Simulation summary

When the elementary step NiCl2* + * → NiCl* + Cl* on Ni(111) is calculated with harmonic transition-state theory on optB88-vdW//rev-vdW-DF2 (remark: the same calculation in rev-vdW-DF2 missed its lab check on barriers), the log10 k_f(200 °C) in s⁻¹ is 9.3, the log10 k_f(300 °C) in s⁻¹ is 9.9, the log10 k_f(400 °C) in s⁻¹ is 10.3, the log10(k_rev/s⁻¹) at 300 °C, per site at unit coverages is 11.3 and the log10 of the reactive sticking coefficient at 300 °C is 0.0.

When substitutional La on the Ir site (LaIr) in tetragonal IrO2 [P42/mnm, tetragonal] (rich limits from the elemental reference phases or the onset of spontaneous vacancy formation, neglecting secondary compound phases) is calculated with optB86b-vdW on r2SCAN geometries (remark: not checked against measurements), the dissolution energy of La from bulk La (Ir-rich) is -3.91 eV and the dissolution energy of La from bulk La (O-rich) is -6.75 eV.

We ran hybrid DFT (HSE06) on substitutional Pd on the Ga site (PdGa) in hexagonal GaN (charge -1, spin 1, about Cs symmetry, nucleus: Ga with 4 N at 1.95 to 1.96 Å, 5.13 Å from the atom with the most spin) (remark: the isotropic part lacks core polarization) and found that its gallium-69 contact hyperfine constant is 7.82 MHz and its anisotropic part (A∥ − a_iso)/2 of the ⁶⁹Ga hyperfine interaction is 0.77 MHz.

We ran r2SCAN on HSE06 geometries on the complex formed by substitutional Mg on the Si site and substitutional Ga on the Si site (MgSi–GaSi) in low quartz (SiO2) (charge 0, spin 1/2, about C1 symmetry, nucleus: Si with 4 O at 1.60 to 1.62 Å, 3.58 Å from the atom with the most spin) and found that its N↑ − N↓ in the atom's Voronoi cell is 0.000 electrons.

When interstitial O in amorphous In-Ga oxide (In:Ga = 1:5) (at a site where it rests at charge 0 as a peroxide ion, with O bonded to Ga at 2.00 Å, Ga at 2.09 Å, and O bonded to Ga at 1.87 Å, Ga at 1.99 Å) is calculated with DD-PBE0 (remark: a learned potential made the glass; not checked against measurements, and a related check on crystals missed; a single hole may be bound too weakly; one site in one model), the (−1/−2) defect level below the bottom of the conduction band is 2.49 eV and the (−1/−2) defect level above the top of the valence band is 1.89 eV.

We ran DFT (r2SCAN) on interstitial Co in CuAu-ordered GaAlAs2 [P-4m2] (an ordered alloy) and found that its r_min(Co–Ga), charge state q = +1 is 2.53 Å and its r_min(Co–As), charge state q = 0 is 2.39 Å.

We ran rev-vdW-DF2 on NH3 on (211)-oriented rhodium with a preadsorbed MeCp density of 1.7 × 10¹⁴ cm⁻² (lateral cell area: 1.78 nm²) (remark: this method missed its lab check on clean surfaces; the layer has a lower arrangement that the search missed; the clean surface's cell may differ in width) and found that its ΔΔE_ads vs. clean surface (positive = weaker binding) is 0.23 eV.

When the complex formed by substitutional La on the Hf site and substitutional C on the O site (LaHf–CO) in m-HfO2 (S = 1/2 center of charge 0 and roughly C1 symmetry, on the O site coordinated by 4 Hf at 2.20 Å on average) is calculated with r2SCAN on HSE06 geometries, the combined contribution of all carbon atoms to the net spin magnetisation is 0.59 electrons, the combined contribution of all hafnium atoms to the net spin magnetisation is 0.08 electrons, the combined contribution of all lanthanum atoms to the net spin magnetisation is 0.03 electrons and the combined contribution of all oxygen atoms to the net spin magnetisation is 0.31 electrons.

We ran PBEsol on HSE06 geometries on the complex formed by substitutional N on the O site and substitutional Ga on the Hf site (NO–GaHf) in ZrHfO4 [Pc, monoclinic] (polar orthorhombic phase, Hf and Zr in alternate (001) planes, charge -1, spin 1/2, on the O site with 2 Hf and 1 Zr at a mean 2.11 Å, about C1 symmetry, nucleus: Ga with 1 N at 1.95 Å and 5 O at 2.00 to 2.15 Å, part of the defect, 1.95 Å from the atom with the most spin) (remark: this charge is never the stable one; the isotropic part lacks core polarization) and found that its gallium-69 contact hyperfine constant is -166 MHz and its anisotropic part (A∥ − a_iso)/2 of the ⁶⁹Ga hyperfine interaction is 2.44 MHz.

We ran r2SCAN + Landauer transport on P substituting for Si at the (101) twin boundary in MnP-type NiSi (0.99 solute atoms per nm²) (remark: this method missed its lab check on pure metals' clean boundaries; a lower structure may exist; may not be converged) and found that its Δγ_GB (specific resistance change from the clean GB) is -0.030 fΩ m², its areal resistance is 1.65 fΩ m², its R̄ is 50.7 % and its Landauer G/A is 0.3078 ×10¹⁵ S/m².

We ran rev-vdW-DF2 on CH3OH* → CH3* + OH* on N(CH3)2/Mo(110) (N(CH3)2 precoverage = 4.5 nm⁻²) (lateral cell area: 1.12 nm²) (remark: this method missed its lab check on clean surfaces' barriers; the layer rearranges into a higher form than its reference, and a lower one may exist; only an estimate, as no saddle converged) and found that its E_a from the adsorbed reactant is 0.90 eV, its E_TS − E(separately adsorbed products) is 2.51 eV and its apparent activation energy relative to the gas-phase reactant is 0.60 eV.

When substitutional Zn on the W site in amorphous Ni55W45 (average over sites) is calculated with DFT (r2SCAN) (remark: not checked against measurements; a learned potential made the glass; only 1 site gave a value; sites were chosen for an easy hop of the host's atom), the energy gained on bringing a W vacancy from far away to a neighbouring site is 0.03 eV and the ΔE‡ for the hop into a neighboring W vacancy is 0.12 eV.